Compound & Space group & Theory & Result \\
\hline
ScCo2Ga3 & Cmcm & r2SCAN meta-GGA & largest spin moment within a sphere 0.67 μB \\
GePTe & Pnna, no. 52 & r2SCAN + spin-orbit coupling & valence spin splitting 0.00 meV; valence spin splitting coefficient α 0.00 eV Å; conduction spin splitting 0.00 meV; conduction spin splitting coefficient α 0.00 eV Å \\
Mg2ZnO3 & Cmc21 & r2SCAN meta-GGA & elastic constant (C11) 204 GPa; elastic constant (C12) 111 GPa; elastic constant (C13) 99.8 GPa; elastic constant (C22) 203 GPa; elastic constant (C23) 99.9 GPa; elastic constant (C33) 172 GPa \\
Sc2Zn16Si & R3m, no. 160 & r2SCAN meta-GGA & wavelength (dip in reflectance) 700 nm; reflectance (dip in reflectance) 58 % \\
Eu2BiS4 & Pnma, no. 62 & r2SCAN meta-GGA & shear modulus 33.4 GPa; Young's modulus 85.2 GPa; Poisson ratio 0.27; density 6.22 g/cm³; hydrostatic bulk modulus 62.6 GPa; universal anisotropy index 0.07 \\
NaSnMoF6 & P-31c, no. 163 & r2SCAN+U shifted to the HSE06 gap & refractive index at long wavelengths 1.69; electronic permittivity 2.84; refractive index at 589 nm 1.73; birefringence at long wavelengths 0.004; birefringence at 589 nm 0.000; Abbe number 22 \\
CsRb2ZnF6 & P2_1/c, no. 14 & HSE06 hybrid DFT & theoretical band gap 0.8 eV \\
Mg2Pd5Pt5 & C2/m & r2SCAN meta-GGA & nearest neighbours (Mg–Pd) 2.70 Å; nearest neighbours (Mg–Pt) 2.70 Å; nearest neighbours (Pd–Pt) 2.73 Å; nearest neighbours (Pd–Pd) 2.76 Å \\